{"formula": "stannite Cu2HgSnSe4", "sg": "I-42m", "case": "uniaxial strain ∥ [001]: +4.5%", "xc": "r2SCAN", "strain-induced change in total energy [meV atom⁻¹]": 5.648, "uniaxial stress (tension positive) [GPa]": 1.727}
{"formula": "NbMoSe4", "case": "two-dimensional (2D) nanosheet, biaxial in-plane strain ε = +1.6%", "xc": "PBE", "density of states within about 0.2 eV of the Fermi energy [states/eV per atom]": 0.586, "strain-induced change in total energy [meV atom⁻¹]": 5.408, "mean normal membrane stress (tension positive) [N/m]": 1.751}
{"formula": "Sn4Ge7Si", "sg": "P3m1", "case": "(0001) plane strained biaxially by +1.6%", "xc": "PBE", "density of states within about 0.4 eV of the Fermi energy [states/eV per atom]": 0.126}
{"formula": "TaV2 Laves phase", "sg": "Fd-3m", "case": "(001) plane strained biaxially by +1.2%", "xc": "PET-OMAD-S (machine-learned potential)", "strain-induced change in total energy [meV atom⁻¹]": 2.844, "average in-plane stress (σ_xx + σ_yy)/2 (tensile > 0) [GPa]": 2.555}